Simulation summary

CoSi (No. 198), C at an interstitial site, minimum-energy position, for CH4 decomposing to dissolved C and free H2 | RPBE on rescaled r2SCAN geometries (remark: not checked against measurements) | energy of solution ΔE_sol (ZPE not included) 5.45 eV | dissolution energy with r2SCAN zero-point correction 4.93 eV
amorphous phase of In-Ga-Zn-O with 4:1:1 cation stoichiometry, H atom (neighbours Zn at 1.74 Å (which has 4 O), In at 2.08 Å (5 O), In at 2.09 Å (5 O); nearest O at 2.58 and 2.72 Å) at an O vacancy holding one H (charge 0; as H on metal; the missing O was bonded to 3 In and 1 Zn; nearest metals Zn at 1.6 Å, In at 2.1 Å, In at 2.2 Å, In at 3.6 Å and In at 3.6 Å) | HSE06 on r2SCAN geometries (remark: not checked against measurements; a learned potential made the glass; this form is never the stable one in HSE06) | ¹H Fermi contact hyperfine coupling 6.3 MHz | ¹H A-tensor principal value (smallest by absolute value) 5.6 MHz | ¹H hyperfine coupling tensor principal component (intermediate in magnitude) 5.8 MHz | ¹H A-tensor principal value (largest by absolute value) 7.7 MHz
cyclo[CCHCH(O)CHCH]* on W(110) | optB88-vdW//rev-vdW-DF2 (remark: the same calculation in rev-vdW-DF2 missed its lab check; some starts fell apart, so it may be short-lived) | formation energy w.r.t. H2O(g) + CH4(g) + H2(g) 3.79 eV
amorphous phase of In-Ga-Zn-O with 5:1:6 cation stoichiometry, O atom (bonded to 2 In and 1 Zn at 1.98 to 2.08 Å), pristine, quenched model 3 | LAK on r2SCAN geometries (remark: such values missed their lab check; a learned potential made the glass) | oxygen-17 quadrupolar coupling C_Q 4.81 MHz